{"formula": "TaSi5C6", "sg": "P3m1", "xc": "GFN1-xTB (tight binding)", "volume [Å3/atom]": 11.7}
{"formula": "tetragonal hafnium zirconate", "sg": "P-4m2, tetragonal", "case": "(110)-plane biaxial strain: -0.8%", "xc": "PBE", "volume [Å3/atom]": 11.3}